Task: estimate the DFT-LDA result for CsCuCdS2 [Cmme].
Answer: mean atomic volume 24.2 Å3/atom